Formula; Space group; Case; Functional; Closest ruthenium–oxygen distance, charge state -2 [Å]; Ruthenium displacement from the lattice site in the -2 charge state [Å]
ordered PbZr₀.₅Ti₀.₅O₃; R3m; Ru at the Ti position (Ru_Ti); DFT (r2SCAN); 2.07; 0.11